First-principles data

| Crystal | Symmetry | Case | Theory | Remark | E_surf [J m-2] |
|---|---|---|---|---|---|
| RbSb2Se4 | P-1, No. 2 | (001)-oriented surface, 9.3 Å film | r²SCAN+D3(BJ)-ATM | doubtful: it includes the strain energy of another functional's geometry | 0.28 |
| GaNi2Ca | P6_3/mmc, No. 194 | (10-10)-oriented surface, 10.6 Å film | vdW-DF2 | doubtful: it includes the strain energy of another functional's geometry | 1.19 |
| Zr2Sr2Sb2OF2 | I4/mmm, No. 139 | (100)-oriented surface, 8.6 Å film | r2SCAN | - | 1.02 |
| hcp Ba | P63/mmc | (0001) surface, 14.2 Å film | LDA | - | 0.41 |
| NiLaGe3 | I4mm, No. 107 | (100)-oriented surface, 6.6 Å film | HSE06 | doubtful: it includes the strain energy of another functional's geometry | 0.91 |
| Zn2IrY3Mg3 | P-62m, No. 189 | (10-10)-oriented surface, 12.3 Å film | r2SCAN | - | 1.14 |
| Sn5In2 | Immm, No. 71 | (100)-oriented surface, 5.0 Å film | r2SCAN | doubtful: it includes the strain energy of another functional's geometry | 0.31 |
| InWO4 | P2_1/c, No. 14 | (001)-oriented surface, 8.0 Å film | PET-OMAD-S (machine-learned potential) | - | 1.01 |